Ni5Zn2As (nickel zinc arsenide) [I4/mmm], (100) face, 7.2 Å film; r²SCAN; surface energy 1.75 J/m2
intermetallic NiIn3 (100) [P4_2/mnm], 13.5 Å film; HSEsol (remark: doubtful: it includes the strain energy of another functional's geometry); surface energy 0.92 J/m2